Calculated properties

Compound & System & Theory & Remark & Result \\
\hline
O-vacancy–2H complex near the Al$_{2}$O$_{3}$/In$_{0.5}$Ga$_{0.5}$As(001) interface, In$_{0.5}$Ga$_{0.5}$As cation-terminated & distance into In$_{0.5}$Ga$_{0.5}$As from interface 1: 0.1 Å (upper cation-terminated (001) face of In$_{0.5}$Ga$_{0.5}$As, Al$_{2}$O$_{3}$ overlayer) & HSE & one site in one model; a metastable level; this method missed its lab check & thermodynamic charge-state transition energy (+1/0) from the valence band top of In$_{0.5}$Ga$_{0.5}$As 0.03 eV \\
Ga vacancy near the interface of coherently strained In$_{0.5}$Ga$_{0.5}$As on InP(001) & 8.1 Å inside the In$_{0.5}$Ga$_{0.5}$As layer from interface no. 1, 4-fold As coordination & HSE & one site in one model; one charge is only metastable; this method missed its lab check & thermodynamic charge-state transition energy (-2/-3) from the valence band top of In$_{0.5}$Ga$_{0.5}$As 0.53 eV; energy from the -2/-3 defect transition level up to the In$_{0.5}$Ga$_{0.5}$As CBM -0.02 eV; thermodynamic charge-state transition energy (-2/-3) from the valence band top of InP 1.00 eV; energy from the -2/-3 defect transition level up to the InP CBM 0.32 eV \\